Crystal  Space group  Case  Functional  Result
Rb3AuSn4  Pmmn  (100) surface, 17.7 Å film  DFT-HSE06  specific surface energy 0.24 J m-2
Sr₂Pd₆Sn  C2/m, monoclinic  -  DFT-r2SCAN  V/N 20.1 Å³ per atom